Relaxed structures from a DFT study of a Si vacancy near the interface of SiO2 on relaxed Si0.5Ge0.5(001)

They can include metastable forms and reference structures, such as a clean host or a free molecule. Learned potentials proposed many of the starting structures, and made any amorphous part.

A periodic cell (Ge94H8O144Si177, charge -2), relaxed in HSE06:
423
Lattice="11.1006 11.1006 0 -11.1006 11.1006 0 0.0499 0.6202 30.3851" pbc="T T T"
O -0.716 5.556 0.164
O -0.131 0.338 0.36
O -5.783 9.129 0.418
O 5.497 9.103 0.424
O -0.147 11.466 0.351
Ge 1.65 7.324 0.537
O 3.587 10.845 0.529
O -7.586 10.932 0.458
Ge -4.489 12.224 0.475
O -1.151 16.754 0.462
Ge 6.652 12.225 0.555
Ge 1.541 18.341 0.612
Si 4.498 4.754 0.713
Si 0.965 1.465 0.801
Si -4.493 6.294 0.789
Si -1.184 10.297 0.844
Si 0.973 12.581 0.784
Si 4.68 15.893 0.763
Si -1.603 4.442 0.944
Si 9.964 10.24 0.866
Si -4.633 17.187 1.034
Si -1.862 15.468 1.236
Si -5.259 8.3 1.737
Si 5.866 8.24 1.791
Si 2.716 11.412 1.833
Si -8.37 11.453 1.835
Ge -5.435 14.057 1.818
Ge 5.623 14.014 1.931
Si 2.776 5.759 1.96
Ge 0.083 8.587 1.963
Si -2.875 11.314 2.049
Si 2.837 16.828 1.952
Ge -0.131 3.029 2.114
Si 8.241 11.23 2.076
Ge -0.072 14.173 2.113
Ge 0.059 19.646 2.084
Si -2.91 5.651 2.361
Si -3.771 15.639 2.744
Ge -1.564 18.087 3.176
Si 1.418 4.378 3.347
Ge -6.874 7.202 3.256
Ge 4.188 7.233 3.253
Si 7.02 9.693 3.346
Si -4.112 9.77 3.289
Si -9.543 9.928 3.306
Si 1.518 9.924 3.32
Ge -6.916 12.745 3.256
Ge 4.121 12.688 3.313
Ge -1.381 7.19 3.381
Si 1.462 15.488 3.381
Ge -1.482 12.725 3.46
Ge 9.596 12.666 3.472
Si 6.93 15.259 3.563
Ge -5.386 16.772 4.463
Ge -5.535 11.238 4.63
Ge 5.556 11.166 4.638
Si 2.836 3.028 4.699
Ge -5.586 5.69 4.744
Ge 0.018 5.726 4.749
Si -8.222 8.581 4.72
Si 2.834 8.569 4.718
Ge -11.027 11.249 4.707
Ge 0.027 11.256 4.694
Si 2.798 14.097 4.743
Si -2.795 14.288 4.654
Ge 0.01 16.915 4.679
Si -2.632 19.575 4.745
Si -2.741 8.553 4.775
Si -2.772 2.921 4.937
Si 4.244 4.414 6.01
Ge -4.099 12.736 5.993
Ge -4.087 18.18 6.039
Ge 1.474 1.598 6.083
Ge -4.103 7.091 6.112
Ge 1.466 7.144 6.101
Si -6.903 9.934 6.108
Si -1.372 9.921 6.124
Si 4.165 9.899 6.121
Si 9.754 9.892 6.112
Ge 1.433 12.671 6.108
Si -1.352 15.493 6.084
Ge 1.484 18.245 6.08
Si -1.377 4.36 6.171
Ge 6.94 12.551 6.16
Si 4.125 15.451 6.157
Si 2.848 5.709 7.446
Ge 5.611 8.517 7.449
Si -2.749 11.317 7.442
Ge -5.525 14.1 7.439
Ge 0.066 2.991 7.505
Si -2.751 5.705 7.534
Ge 0.035 8.547 7.508
Ge -5.505 8.558 7.483
Si 8.384 11.212 7.518
Si -8.283 11.271 7.492
Si 2.802 11.256 7.5
Ge 0.031 14.117 7.478
Ge 5.564 14.064 7.506
Si -2.738 16.806 7.477
Si 2.785 16.828 7.517
Ge 0.066 19.646 7.502
Si -4.087 9.936 8.844
Ge -1.369 1.567 8.88
Si -4.104 4.321 8.896
Si 1.484 4.361 8.86
Ge -6.928 7.138 8.873
Ge -1.392 7.131 8.901
Ge 4.177 7.131 8.852
Si -9.631 9.905 8.895
Si 1.455 9.899 8.901
Si 7.004 9.868 8.873
Ge -6.927 12.697 8.868
Ge -1.377 12.688 8.863
Ge 4.144 12.671 8.908
Si -4.091 15.434 8.855
Si 1.438 15.452 8.887
Ge -1.39 18.224 8.872
Ge -5.517 16.802 10.238
Si -2.72 2.974 10.273
Ge 0.039 5.686 10.256
Si -8.281 8.534 10.282
Si 2.819 8.521 10.27
Si -2.772 8.566 10.252
Ge -5.496 11.278 10.26
Ge 0.041 11.275 10.277
Ge 5.608 11.255 10.265
Si -8.282 14.105 10.263
Si -2.733 14.084 10.258
Si 2.797 14.107 10.279
Ge 0.012 16.791 10.268
Ge 5.576 16.809 10.26
Si -2.762 19.627 10.266
Ge 0.057 22.365 10.288
Si -6.906 9.906 11.639
Si -1.403 9.902 11.622
Si 4.189 9.892 11.638
Si -6.932 15.464 11.644
Ge 1.452 18.183 11.65
Si -1.4 20.991 11.622
Si -1.376 4.33 11.663
Ge -4.121 7.134 11.654
Ge 1.456 7.083 11.651
Ge -9.627 12.71 11.683
Ge -4.075 12.694 11.676
Ge 1.458 12.708 11.689
Ge 7.024 12.683 11.677
Si -1.392 15.428 11.667
Si 4.159 15.463 11.655
Ge -4.122 18.213 11.66
Si -2.761 5.694 13.015
Ge -0.018 8.498 12.967
Si 8.39 11.247 13.047
Si -8.233 11.275 13.023
Si -2.715 11.254 13.049
Si 2.864 11.272 13.014
Ge -5.489 14.163 13.04
Ge 5.614 14.161 13.038
Si -2.769 16.783 13.028
Ge -0.016 19.594 12.973
Ge 0.046 3.018 13.102
Si 2.792 5.656 13.072
Ge -5.554 8.527 13.072
Ge 5.549 8.519 13.068
Ge 0.036 14.121 13.105
Si 2.787 16.76 13.079
Si 1.408 9.893 14.25
Si 1.41 20.989 14.255
Ge -1.376 7.029 14.403
Si 7.045 9.85 14.399
Si -4.057 9.855 14.403
Ge -6.826 12.699 14.418
Ge 4.273 12.693 14.41
Ge -1.375 18.123 14.406
Ge 4.076 7.113 14.459
Ge -1.384 12.687 14.468
Ge 9.721 12.684 14.463
Si -4.15 15.553 14.496
Si 6.958 15.558 14.487
Ge 4.075 18.216 14.464
Si 1.468 4.333 14.553
Si 1.464 15.433 14.557
Si 2.617 8.538 15.726
Si 2.615 19.635 15.74
Si -2.706 8.476 15.77
Ge 0.104 11.222 15.753
Ge 5.731 11.249 15.796
Ge -5.371 11.251 15.801
Si -2.777 14.138 15.8
Si 8.329 14.14 15.796
Si -2.705 19.574 15.769
Ge 0.102 22.318 15.753
Ge 5.52 5.849 15.944
Si -8.262 13.983 15.885
Si 2.84 13.977 15.88
Ge 5.526 16.949 15.943
Ge 0.057 5.754 15.955
Ge 0.057 16.853 15.965
Ge 3.761 10.27 16.848
Ge -7.342 10.274 16.851
Si -0.903 9.431 16.951
Si -9.076 11.963 16.953
Si 2.029 11.961 16.957
Si -0.902 20.526 16.956
Si 0.823 7.769 17.095
Si 0.823 18.862 17.12
Si 6.957 7.319 17.248
Si -3.965 12.675 17.16
Si 7.136 12.675 17.154
Si -6.874 15.376 17.236
Si 4.227 15.37 17.229
Ge -1.273 4.165 17.315
Si -4.14 7.319 17.256
Ge -1.277 15.262 17.316
H -0.285 3.095 17.802
H -0.294 14.19 17.806
O -2.756 12.059 18.117
O 8.34 12.055 18.117
O -3.455 6.203 18.213
O -3.457 17.306 18.209
O -4.716 8.455 18.308
O 6.375 8.457 18.295
H -7.157 9.899 18.316
H 3.944 9.889 18.311
O 3.271 16.169 18.348
O 3.284 5.076 18.366
Si -5.618 13.743 18.396
Si 5.487 13.744 18.396
O -1.291 9.891 18.493
O -1.298 20.987 18.494
O -9.28 11.856 18.614
O 1.833 11.852 18.619
O 1.034 7.663 18.748
O -6.79 12.662 18.789
O 4.324 12.658 18.802
O 1.027 18.751 18.778
Si -2.304 5.452 19.054
Si -2.312 16.549 19.05
Si -2.193 11.019 19.216
Si 8.898 11.012 19.215
O 0.875 5.191 19.505
Si 2.893 12.648 19.549
Si -8.219 12.656 19.538
O 0.867 16.273 19.507
O 2.221 3.008 19.615
Si 2.357 4.586 19.601
O -1.276 6.588 19.609
O 2.233 14.101 19.627
Si 2.356 15.68 19.592
O -1.283 17.677 19.616
Si 0.322 6.679 19.817
Si -4.552 9.086 19.788
Si 6.542 9.076 19.78
O -4.974 14.205 19.811
O 6.142 14.213 19.805
Si 0.312 17.756 19.839
O -3.503 10.306 19.854
O 7.589 10.298 19.852
O -3.012 4.761 20.349
O -5.999 9.615 20.318
O 5.098 9.604 20.321
O -1.278 11.782 20.335
O 9.812 11.767 20.34
O -3.024 15.856 20.339
O 7.034 7.937 20.837
O -4.062 7.958 20.86
Si -4.451 15.296 20.859
Si 6.656 15.304 20.857
O -5.572 16.456 20.943
O 5.539 16.469 20.928
O 2.949 5.002 21.035
O -7.943 12.133 21.026
O 3.167 12.122 21.037
O 2.957 16.114 21.015
O 3.874 7.412 21.088
O 3.882 18.521 21.088
O 0.657 7.101 21.334
O 0.627 18.139 21.372
Si -6.798 8.911 21.546
Si 4.156 5.898 21.578
Si 4.308 8.896 21.552
Si 4.163 17.004 21.565
Si -0.684 11.43 21.809
Si 10.408 11.404 21.81
O -8.097 9.739 21.996
O 3.022 9.732 22.024
O -10.189 11.447 22.03
O 0.922 11.42 22.025
O -1.14 20.979 22.041
O -1.179 9.92 22.05
Si -8.593 11.271 22.215
Si 2.516 11.262 22.228
O -4.264 14.548 22.265
O 6.817 14.562 22.271
Si 6.819 7.933 22.444
Si -4.295 7.962 22.465
O -5.707 8.726 22.749
O 5.407 8.693 22.745
Si 0.498 6.865 22.92
O 9.741 12.349 22.925
O -1.297 12.427 22.911
O -4.295 6.463 23.042
O -4.265 17.533 23.019
Si 0.514 17.964 22.971
O 4.144 5.805 23.189
O -3.128 8.711 23.234
O 7.989 8.688 23.199
O 4.143 16.885 23.174
O -0.117 5.42 23.288
Si -1.591 9.097 23.36
Si -1.582 20.186 23.361
O -0.556 7.902 23.533
O -0.056 16.537 23.452
O -0.533 19.011 23.574
O 1.909 7.054 23.669
O -8.038 11.741 23.656
O 3.05 11.74 23.676
O 1.948 18.195 23.661
Si -4.578 14.133 23.79
Si 6.491 14.147 23.794
O -5.947 13.301 23.907
O 5.127 13.309 23.915
O -1.25 3.405 24.313
Si 9.24 13.039 24.292
O -3.432 13.122 24.291
Si -1.824 13.077 24.292
O 7.636 13.142 24.306
Si 3.154 6.311 24.37
O -1.272 14.561 24.395
Si 3.183 17.435 24.359
Si -3.996 5.899 24.534
Si -3.989 17.002 24.528
Si -1.017 4.958 24.552
O -2.402 5.774 24.66
O -1.553 9.961 24.681
Si -7.075 12.49 24.727
Si 3.998 12.511 24.748
O -4.606 15.507 24.662
O 6.449 15.521 24.666
Si -1.016 16.104 24.682
O -2.396 16.936 24.707
O -1.593 21.059 24.678
O 2.688 5.028 25.211
O 2.718 16.187 25.25
O 3.9 7.356 25.339
O 3.956 18.494 25.285
O -7.971 13.574 25.496
O 3.091 13.613 25.484
O -4.583 6.958 25.612
O 6.48 6.967 25.568
O -1.333 12.302 25.617
O 9.697 12.282 25.643
O -6.43 11.494 25.837
O -0.249 5.173 25.942
Si 10.075 10.739 25.931
Si -0.982 10.762 25.916
O 4.64 11.536 25.883
O 0.621 10.56 26.03
O 0.582 21.678 26.023
O -0.337 16.311 26.125
Si 3.119 3.885 26.259
Si -5.922 7.558 26.331
Si 5.166 7.559 26.331
Si 3.094 15.008 26.278
O 5.24 9.126 26.728
O -5.863 9.114 26.762
O -6.573 15.332 26.954
O 4.508 15.266 27.006
Si -6.641 10.499 27.116
Si 4.477 10.502 27.141
O 9.425 10.119 27.273
O -1.663 10.197 27.264
O 2.889 10.232 27.311
O -8.235 10.261 27.263
O 2.072 3.788 27.448
Si -9.72 10.836 27.415
Si 1.42 10.855 27.414
O 2.005 14.952 27.436
Si -0.528 5.024 27.521
O 1.381 12.44 27.634
O 5.001 6.703 27.685
O -9.818 12.414 27.698
Si -0.673 16.022 27.684
O 4.938 17.773 27.656
O -2.035 5.522 27.855
O -0.354 3.479 28.021
O -0.411 14.445 28.027
O -2.197 16.476 27.984
Si 5.111 16.236 28.147
Si 1.106 13.898 28.246
Si -6.064 16.258 28.181
Si 1.11 2.805 28.265
O 0.544 5.991 28.258
O 6.657 15.791 28.286
O -6.144 11.095 28.544
O -4.581 15.714 28.504
Si -0.959 9.668 28.622
O 0.6 10.147 28.61
O 4.996 11.069 28.578
O 0.31 16.887 28.631
Si -0.973 20.694 28.641
O 0.594 21.143 28.579
O -0.902 8.073 28.751
O -0.984 19.103 28.841
Si -3.167 5.372 28.999
Si -3.265 16.34 29.201
Si 0.142 7.024 29.445
O 4.132 5.068 29.511
H -3.712 13.24 29.579
O 4.375 16.107 29.575
O -3.695 6.768 29.669
H 7.404 13.363 29.689
Si -0.127 18.015 29.721
O 1.525 2.814 29.813
O 1.559 13.885 29.784
O -1.773 10.299 29.85
O 9.353 10.287 29.863
O -3.74 17.706 29.956
O -2.552 4.424 30.174
Si -6.079 11.212 30.191
Si 5.093 11.17 30.23
H 2.579 19.829 30.215
O -2.592 15.374 30.32
H 2.739 8.916 30.37
